DFT results

## MnPtSe3S (space group Pm)
MACE-MPA-0 (machine-learned potential) results
remark: doubtful: it includes the strain energy of another functional's geometry
ΔH_mix relative to MnPtSe4 (P2/m) and MnPtS4 (P2/m): 4.479 meV per atom

## MnPtSe2S2 (space group P2/m)
rev-vdW-DF2 results
remark: not the ground state; doubtful: the cell and its end members may not have kept one structure
ΔH_mix relative to MnPtSe4 (P2/m) and MnPtS4 (P2/m): 4.960 meV per atom